{"compound": "Langmuir–Hinshelwood step BH3* + F* → BH2* + HF* on the (0001) surface of Ru precovered with 11.8 F per nm²", "system": "A = 1.02 nm²", "method": "harmonic transition-state theory on rev-vdW-DF2", "remark": "this method missed its lab check on clean surfaces' barriers; an adsorbed state may be short-lived; only an estimate, as no saddle converged", "log10 of the site-normalized backward rate constant in s⁻¹ at unit coverages, 300 °C": -7.2}
{"compound": "reaction Ir(cod)(Cp)* + O* → Ir(Cp)* + cyclo[CH(O)CH2CH2CHCHCH2CH2CH]* on Ir(211)", "system": "cod: 1,5-cyclooctadiene", "method": "harmonic transition-state theory on r2SCAN+rVV10//rev-vdW-DF2", "remark": "the same calculation in rev-vdW-DF2 missed its lab check on barriers; the saddle is only one stage's, and another may be higher; the barrier may be far too high, as the path may not begin at the reactant's lowest pose; DFT didn't follow the whole path", "log10 of the site-normalized backward rate constant in s⁻¹ at unit coverages, 300 °C": -25.4}